Li2CeN2 in P-3m1, holes; HSE06 + SOC; peak thermoelectric power factor per relaxation time at 300 K for a thermopower magnitude of 100 μV/K or more 9.7 ×10¹⁰ W/(m K² s)
ZnBaSiO<sub>4</sub> in P6<sub>3</sub>, No. 173, conduction electrons; r2SCAN + SOC; thermoelectric power (TEP) at 300 K with doping of 1e+18 per cubic centimetre -387 μV/K; thermoelectric power (TEP) at 300 K with doping of 1e+19 per cubic centimetre -201 μV/K; thermoelectric power (TEP) at 300 K with doping of 1e+20 per cubic centimetre -70 μV/K
MnYSr<sub>2</sub>S<sub>5</sub> in Cmc2<sub>1</sub>, No. 36, T/K = 600; r²SCAN; median heat-carrier MFP 6.6 nm; median group velocity of heat-carrying phonons 2.2 km s⁻¹; median relaxation time of heat-carrying phonons 2.4 ps
BeIn2Se4 in I-42m, at 600 K; r2SCAN+rVV10; 3rd-order/2nd-order force ratio in percent for thermal displacements with classical statistics 26; 100 × τ<sub>4ph</sub>⁻¹/τ<sub>total</sub>⁻¹ for heat-carrying modes 17; coherences' conductivity κ<sub>C</sub> as a percentage of total lattice thermal conductivity 3